Simulation summary

When rhombohedral MoS2(0001) on a tetragonal MgF2(101) substrate is calculated with r2SCAN+rVV10, the W_sep is 0.29 J/m², the shortest interatomic distance across the interface is 2.99 angstrom and the potential step due to the interface dipole is -0.10 eV.
We ran r2SCAN+rVV10 with HSE06 band edges on the Ni(111)/diamond-type C(001) interface and found that its n-type SBH is 4.32 eV. In the lab, Ni on C (diamond) shows a Schottky barrier for electrons of 4.3 eV (film, (111) face, approximate; P-doped homoepitaxial, oxygen-terminated surface, Fermi level pinned, C-V).
When hexagonal Al5C3N(0001) on a hexagonal InGaO3(0001) substrate is calculated with r2SCAN+rVV10, the W_sep is 1.26 J/m², the shortest interatomic distance across the interface is 1.88 angstrom and the potential step due to the interface dipole is 0.75 eV.
We ran r2SCAN+rVV10 on Fm-3m Co2MnSi(110) on Fddd Sc2Te3(001) (remark: this method failed a lab check: work of separation) and found that its W_sep is 1.90 J/m².
We ran HSE06 hybrid DFT on P-doped NiSi(100)/Si(111) interface (P on Si site) (areal density 1.3 × 10¹⁴ cm⁻²) (remark: the contact is strongly strained; an idealized interface; the same calculation in r2SCAN failed its lab check) and found that its energy on the substitutional site in the interior of Si relative to the main interface site is 0.81 eV, its dopant energy on the Si lattice site in the third Si atomic layer from the interface, relative to the primary interface site is 0.29 eV, its relative energy E_rel on a lattice site in the 1st atomic plane of Si (main interface site taken as zero) is 0.00 eV and its energy for Si-site substitution in the NiSi interior with respect to the main interfacial site is 0.56 eV.
When monolayer α-In2Se3 (tetrahedral In down) on a NiSi2(111) electrode is calculated with r2SCAN+rVV10 with HSE06 band edges (remark: this method failed a lab check: a barrier's change between two contacts, against spectra), the n-type SBH is 0.558 eV and the p-type SBH is 0.98 eV.
When the a-Al2O3/crystalline ScTaN2 interface, with 7 O/nm² at the interface is calculated with r2SCAN meta-GGA (remark: a learned potential made the glass; this method failed its lab check), the effective gate work function φ_m,eff is 5.144 eV.
When TiSi2(010) [Cmcm] on a cubic TiCoSb(110) substrate is calculated with r2SCAN+rVV10 (remark: this method failed a lab check: work of separation), the W_sep is 2.86 J/m².
When the LuSi/Si(001) metal-semiconductor junction, with interfacial Se is calculated with r2SCAN with HSE06 band edges (remark: this method failed its lab check), the n-type SBH is 0.24 eV and the p-type SBH is 0.88 eV.
We ran r2SCAN+rVV10 on cubic RuGe(110) on a cubic Sc2O3(110) substrate and found that its W_sep is 1.41 J/m², its shortest interatomic distance across the interface is 1.82 angstrom and its potential step due to the interface dipole is 2.42 eV.
We ran r2SCAN meta-GGA on Si→In substitution at the NiSi2/Si(111) interface (type B) (areal density 1.95 × 10¹⁴ cm⁻²) (remark: an idealized interface; this method failed its lab check) and found that its n-type SBH is 0.72 eV and its Φ_Bp is 0.06 eV.
When Al0.375Ga0.625Sb/InAs on GaSb(110) is calculated with HSE06+SOC, the CBM of InAs relative to Al0.375Ga0.625Sb is -1.258 eV, the VBM of Al0.375Ga0.625Sb relative to InAs is 0.464 eV, the theoretical bandgap of Al0.375Ga0.625Sb is 1.047 eV and the theoretical bandgap of InAs is 0.253 eV.
We ran HSE06+SOC on In0.375Al0.0625Ga0.5625P/GaAs on GaAs(001) and found that its CBM of GaAs relative to In0.375Al0.0625Ga0.5625P is -0.290 eV, its VBM of In0.375Al0.0625Ga0.5625P relative to GaAs is -0.455 eV, its theoretical bandgap of In0.375Al0.0625Ga0.5625P is 2.049 eV and its theoretical bandgap of GaAs is 1.304 eV.
When tetragonal SnF4(001) on a tetragonal BaO2(001) substrate is calculated with r2SCAN+rVV10, the W_sep is 0.33 J/m², the shortest interatomic distance across the interface is 2.64 angstrom and the potential step due to the interface dipole is 2.54 eV.
When fcc Ni(110) on a half-Heusler TmNiSb(110) substrate is calculated with r2SCAN+rVV10, the shortest interatomic distance across the interface is 2.44 angstrom and the potential step due to the interface dipole is 0.59 eV.
We ran r2SCAN with HSE06 band edges on the HfGa2/4H-SiC(0001) metal-semiconductor junction (remark: this method failed its lab check) and found that its n-type SBH is 0.97 eV and its p-type SBH is 2.17 eV.